According to DFT (r2SCAN), Ag$_{2}$BaGaSn (Imm2, no. 44) has an E$_{f}$ of -0.38 eV/atom.
At the DFT (r2SCAN) level, NaPtPaSe3 (Cmcm) shows an E$_{f}$ of -1.28 eV/atom.
At the DFT (r2SCAN) level, MoO$_{8}$Rb$_{2}$ (P2$_{1}$/c, no. 14) shows an E$_{f}$ of -1.18 eV/atom.
According to DFT (r2SCAN), CoFeS$_{3}$ (Cmc2$_{1}$, no. 36) has an E$_{f}$ of -0.42 eV/atom.
At the DFT (r2SCAN) level, Eu$_{2}$H$_{6}$Ir (Fm-3m, no. 225) shows an E$_{f}$ of -0.66 eV/atom.
At the DFT (r2SCAN) level, Ca3AgGa3Sn2 (P-62m) shows an E$_{f}$ of -0.51 eV/atom.
At the r2SCAN+U level, Al$_{2}$AsMnO$_{8}$ (Cmmm, no. 65) shows an E$_{f}$ of -2.24 eV/atom.
According to r2SCAN+rVV10, CuC$_{4}$N$_{10}$H$_{10}$Cl$_{2}$ (P-1, no. 2) has an E$_{f}$ of -0.11 eV/atom.
At the r2SCAN+rVV10 level, C9H10NO12Pr (P-1) shows an E$_{f}$ of -1.07 eV/atom.
According to DFT (r2SCAN), EuGeOsSi (P2$_{1}$/m, no. 11) has an E$_{f}$ of -0.66 eV/atom.
According to DFT (r2SCAN), Zr6NiGa2 (P-62m) has an E$_{f}$ of -0.44 eV/atom.
At the DFT (r2SCAN) level, NbNi$_{6}$Zn$_{5}$ (P2/m, no. 10) shows an E$_{f}$ of -0.23 eV/atom.